Simulation summary

r2SCAN run on GaCoMo [I4mm] finished: formation energy = -0.1 eV/atom
HSE06 run on Tl3CO3F [P63/m], B substituting for C, 1 in 4 finished: calculated highest occupied to lowest unoccupied eigenvalue gap = 0.000 eV
mBEEF run on CrRh [Cmmm], (100) surface, 11.4 Å film finished: N(E) within ~0.2 eV of E_F = 1.350 states/eV per atom
PBEsol run on YAu2Si2 [I4/mmm], Ge substituting for Si, 1 in 10 finished: N(E) within ~0.4 eV of E_F = 0.248 states/eV per atom
LDA run on Mn₅Ti₃ [Im3̄m] finished: N(E) within ~0.4 eV of E_F = 0.989 states/eV per atom
rVV10 run on HgC4N2H4Br2 [C2/m], neutral C vacancy, 26-atom cell, from the pure elements (remark: doubtful: the cell's symmetry or starting geometry may have kept it from a lower structure) finished: E_form = 2.9 eV
r2SCAN run on SnCd₇S₂Se₆ [P1], neutral Cd monovacancy (site 5 of 7), 32-atom supercell, elemental reference states finished: E_form = 1.5 eV
PBEsol run on Mg₂Sr₃ [P4/mmm], neutral Sr monovacancy (site 4 of 4), 40-atom supercell, Mg-rich conditions finished: E_form = 1.3 eV
LDA run on Ti₆Ge₂Si [P31m], neutral Ti-on-Ge antisite defect, 54-atom supercell, elemental reference states (remark: doubtful: it includes the strain energy of another functional's geometry) finished: E_form = 3.1 eV
r2SCAN+D3(BJ) run on Rb2SrCaAs2 [P-4m2], S substituting for As, 1 in 8 (remark: doubtful: it includes the strain energy of another functional's geometry) finished: substitution energy = -0.6 eV
HSE06 run on Ti4VIr3 [I4/mmm], (100) surface, 4.3 Å film finished: magnetic moment = 0.3 μB per atom
PBEsol run on Sn₅Ge₈C [Cm], neutral Ge monovacancy (site 3 of 8), simulation box of 42 atoms finished: N(E) within ~0.4 eV of E_F = 0.215 states/eV per atom